Calculations on a surface Mo atom (bonded to 10 Mo, and to Cl of the adsorbate; level with the adsorbate-free surface's top heavy atom; one of 6 alike) beside reacted InCl3 (split into In (on Mo) and 3 × Cl (on Mo)) on clean Mo(110) (θ = 0.89 nm⁻²) with r2SCAN+rVV10 (remark: other products may be lower) yield a minimum bond distance r_min(Mo–Mo) of 2.64 Å, a maximum bond distance r_max(Mo–Mo) of 3.20 Å and a distance from surface Mo to the bonded Cl atom of the adsorbate of 2.59 Å.